DFT results

ordered Hf₀.₅Zr₀.₅O₂ [Pc], Si–Mg complex (Si(Hf)–Mg(Hf)), polar orthorhombic phase, Hf and Zr in alternate (001) planes, charge -1, spin 1/2, about C1 symmetry, nucleus: Si with 4 O at 1.60 to 1.69 Å and 1 Zr at 2.94 Å, part of the defect, 3.24 Å from the atom with the most spin / PBEsol on HSE06 geometries (remark: this charge is never the stable one) / net spin on the atom (in its Voronoi cell) 0.000 electrons
initially clean Mo(110) with 4.8 F atoms added per nm², recoil ejection of MoF from the surface, MoF with its shared ligands kicked outward normal to the surface, its Mo bonded to 10 surface Mo and 1 surface F atoms, its F atoms making 2 bonds to surface Mo, Mo 1.37 Å under the uppermost atom, 0.84 nm², 0 K, one run at 9.81 eV recoil / r2SCAN molecular dynamics / largest displacement in the slab (as the MoF comes clear) 0.55 Å
amorphous gallium zinc oxide with an atomic Ga:Zn ratio of 2:1, Zn atom (bonded to 3 O; 3.65 Å from the defect) at an O vacancy (charge +2; the missing O was bonded to 2 Ga and 1 Zn; nearest metals Zn at 1.8 Å, Ga at 2.1 Å, Ga at 2.6 Å, Zn at 3.0 Å and Ga at 3.3 Å) / LAK on r2SCAN geometries (remark: such values missed their lab check; a learned potential made the glass) / quadrupole coupling C_Q of ⁶⁷Zn 49.4 MHz
self-trapped holes (a peroxide at charge +2) in amorphous In-Zn oxide (In:Zn = 5:1), E_F = E_c, referenced to the perfect (defect-free) film / HSE06 (relaxed in HSE06) (remark: a learned potential made the glass; not checked against measurements, and a related check on crystals missed) / standard deviation over sites at the top of the valence band of the formation energy (charge +2) 0.52 eV / standard deviation over sites at the top of the valence band of the formation energy (charge +1) 0.19 eV
C11b WSi₂ with Ti substituted on W sites at the (114)[11̄0] symmetric tilt grain boundary, one solute per 0.82 nm² of GB, occupying the W site that is most compressed / DFT-r2SCAN (remark: not checked against measurements) / segregation energy from a substitutional site in bulk WSi2 (negative if bound) -0.09 eV
β-Si₃N₄, Hf–Hf complex (Hf(Si)–Hf(Si)), ground-state configuration in each charge state / DFT-r2SCAN (remark: the supercell may bias an open shell's anisotropy; not checked against measurements) / slope of the formation energy with tensile biaxial strain in the (001) plane (charge -1, Fermi level at the valence band top) -465 meV/% / slope of the formation energy with tensile strain under uniaxial stress along [100] (charge -1, Fermi level at the valence band top, minimum over orientations) -173 meV/% / slope of the formation energy with tensile strain under uniaxial stress along [100] (charge -1, Fermi level at the valence band top, maximum over orientations) -58 meV/%
amorphous gallium zinc oxide with an atomic Ga:Zn ratio of 1:5, Zn atom (bonded to 4 O; to 5 O without the defect; 2.37 Å from the defect) at an O vacancy holding one H (charge -1; as H on metal; the missing O was bonded to 4 Zn; nearest metals Zn at 1.6 Å, Zn at 1.8 Å, Zn at 1.8 Å, Zn at 2.5 Å and Zn at 3.4 Å) / DFT-r2SCAN (remark: not checked against measurements; a learned potential made the glass; metals trap two of the electrons, and in HSE06 such forms are almost never as stable as charge +1; without the cell's charged background, about 0.2 eV higher per unit of positive charge; with the core hole its sign may differ) / initial-state Zn 1s binding-energy shift (relative to its element's mean in the defect-free film) -0.05 eV / initial-state Zn 1s binding-energy shift (relative to the same atom without the defect) 0.14 eV
beta-Ga₂O₃ [C2/m], H–vacancy complex (Hᵢ–V(Ga)), Ga site in a shell of 4 O, mean radius 1.84 Å, charge states +1 and 0 with net moments of 1 μB and 2 μB respectively, the +1 state being metastable / DD-r2SCAN (remark: may be a broken-symmetry spin state; one charge is never the lowest (negative U); the spin is unsure; the carrier's state changes on the way, so the curve is extrapolated; from an extrapolated curve; such barriers missed their lab check, and real ones can be far lower) / classical capture barrier from the configuration-coordinate curves (electron capture at charge +1) 0.99 eV
Ga1 N1, Be–Be complex (Beᵢ–Be(Ga)), charge +1, Cs symmetry, local vibrational mode: the 6th highest of 10, in a phonon gap / DFT-r2SCAN / share of the mode's kinetic energy (on an N 1.79 Å from the defect's Be) 0.48 / share of the mode's kinetic energy (on an N 1.68 Å from the defect's Be) 0.14 / share of the mode's kinetic energy (on the defect's Be with the longer distance to its nearest N) 0.09 / share of the mode's kinetic energy (on an N 1.77 Å from the defect's Be, the higher in share of 2 such) 0.03 / share of the mode's kinetic energy (on the defect's Be with the shorter distance to its nearest N) 0.03 / share of the mode's kinetic energy (on an N 1.77 Å from the defect's Be, the lower in share of 2 such) 0.02
wurtzite AlN [P63mc], Zr on Al's site next to interstitial N, charge -1, spin 1/2, about C1 symmetry, nucleus: Al with 4 N at 1.76 to 1.91 Å, 3.36 Å from the atom with the most spin / DFT-HSE06 (remark: this charge is never the stable one; the isotropic part lacks core polarization) / principal ²⁷Al hyperfine value (smallest in size) -15.0 MHz / principal ²⁷Al hyperfine value (middle in size) -19.6 MHz / principal ²⁷Al hyperfine value (largest in size) -19.7 MHz
ZrSiO4 [I41/amd], Al on Si's site next to a vacancy of O, charge 0, spin 1/2, about Cs symmetry, nucleus: Al with 3 O at 1.71 to 1.72 Å, part of the defect and with the most spin / DFT-HSE06 (remark: the isotropic part lacks core polarization) / principal ²⁷Al hyperfine value (smallest in size) 263 MHz / principal ²⁷Al hyperfine value (middle in size) 264 MHz / principal ²⁷Al hyperfine value (largest in size) 339 MHz
As1 Ge1 Se1 [Pnna], O in an interstitial position (Oᵢ) / DFT-HSE06 (remark: the guest may have taken a host atom's site) / distance from the O atom to its nearest neighbour, Ge (charge +2) 1.80 Å